Calculated properties

HSE06 on r2SCAN geometries run on low-density amorphous structure of InGaZnO₄ at 4.75 grams per cubic centimetre, Zn atom (bonded to 4 O; 3.99 Å from the defect) at interstitial H (charge +1; as a hydroxyl; nearest metals Ga at 2.6 Å, In at 2.8 Å, Ga at 2.9 Å, Zn at 3.0 Å and Zn at 3.4 Å) (remark: such values missed their lab check; a learned potential made the glass) finished: ⁶⁷Zn C_Q = 33.7 MHz